First-principles data

KSrOsO4 in No. 129 by r2SCAN => calculated density 6.38 g/cm3, E_hull (compound itself excluded from the hull) -21 meV per atom, cohesive energy per atom 5.12 eV atom⁻¹
HfCl3 in Pmmn by r2SCAN+rVV10 => heat of formation -2.02 eV atom⁻¹; vs experimental value: HfCl3 (phase not stated): formation enthalpy = -195 kcal/mol (298 K)
RbS in P3121 by HSE06 => theoretical lowest direct bandgap 3.11 eV
K2LiScP2 in No. 72 by the Bethe-Salpeter equation (on r2SCAN's bands) => S1 exciton binding energy (BSE) 0.448 eV, E(S1) − E(T1) 35.8 meV
NiCr2O4 in Fd-3m by r2SCAN => calculated density 5.27 g/cm3, E_hull (compound itself excluded from the hull) 32 meV per atom, cohesive energy per atom 5.33 eV atom⁻¹; vs experimental value: density = 5.27 g/cm³ (spinel)
Lu2ZnZrO6 in P21/c by HSE06 => theoretical energy gap 5.77 eV
CsZnFeTe3 in No. 40 by r2SCAN linear response => width of the magnon spectrum calculated by linear response 201 meV, linear-response Curie–Weiss temperature ΘCW -1711 K, spin-wave velocity (linear response) 93.2 km/s
Li2TiGeO5 in No. 31 by r2SCAN => net magnetization 0.00 Bohr magnetons per atom